DFT (r2SCAN) run on Ba2ScHO3 (space group No. 107) finished: E_form = -2.8 eV per atom
hybrid DFT (HSE06) run on InAlTeO6 (space group P312) finished: E_form = -1.8 eV per atom
DFT (r2SCAN) run on ZrH2 (space group No. 166) finished: E_form = -0.6 eV per atom [experiment: ZrH2 (I4/mmm): formation enthalpy -165 kJ/mol (298 K)]
DFT (r2SCAN) run on CaIrGeH (space group P4/nmm) finished: E_form = -0.7 eV per atom